Calculated properties

crystal; symmetry; method; result
Sc4NiAl; F-43m; r²SCAN; "Sc 3d contribution to N(EF) in states per eV per Sc atom 0.83; Ni 3d contribution to N(EF) in states per eV per Ni atom 0.27; Al 3p contribution to N(EF) in states per eV per Al atom 0.24"
V3Ru4Ga; Pmmm; r²SCAN; "V 3d contribution to N(EF) in states per eV per V atom 1.44; Ru 4d contribution to N(EF) in states per eV per Ru atom 0.49; Ga 4s contribution to N(EF) in states per eV per Ga atom 0.027; Ga 4p contribution to N(EF) in states per eV per Ga atom 0.045"
CaAg3F12; R-3c; r²SCAN; "Ag 4d contribution to N(EF) in states per eV per Ag atom 0.79; Ca 3d contribution to N(EF) in states per eV per Ca atom 0.023; F 2p contribution to N(EF) in states per eV per F atom 0.84"
YMg11Rh; C2/m; r²SCAN; "Y 4d contribution to N(EF) in states per eV per Y atom 2.01; Rh 4d contribution to N(EF) in states per eV per Rh atom 0.60"
CaRh2Zn9; I41/amd; r²SCAN; "Ca 3d contribution to N(EF) in states per eV per Ca atom 0.48; Rh 4d contribution to N(EF) in states per eV per Rh atom 0.55; Zn 3d contribution to N(EF) in states per eV per Zn atom 0.010"
La3Ni3Ga; Cmcm; r²SCAN; "La 5d contribution to N(EF) in states per eV per La atom 0.87; La 4f contribution to N(EF) in states per eV per La atom 0.093; Ni 3d contribution to N(EF) in states per eV per Ni atom 0.52; Ga 4s contribution to N(EF) in states per eV per Ga atom 0.028; Ga 4p contribution to N(EF) in states per eV per Ga atom 0.79"
La2PdZn3Al4; P-4m2; r²SCAN; "La 5d contribution to N(EF) in states per eV per La atom 0.82; La 4f contribution to N(EF) in states per eV per La atom 0.073; Pd 4d contribution to N(EF) in states per eV per Pd atom 0.23; Zn 3d contribution to N(EF) in states per eV per Zn atom 0.014; Al 3p contribution to N(EF) in states per eV per Al atom 0.35"
YFeCo3B; P6/mmm; r²SCAN; "Y 4d contribution to N(EF) in states per eV per Y atom 0.34; Fe 3d contribution to N(EF) in states per eV per Fe atom 0.38; Co 3d contribution to N(EF) in states per eV per Co atom 0.95; B 2p contribution to N(EF) in states per eV per B atom 0.16"